Computed values

Calculations on triclinic C8H12S4 in P-1, #2 with PET-OMat-S+D3(BJ) (machine-learned potential) yield a V/N of 10.6 Å³ per atom.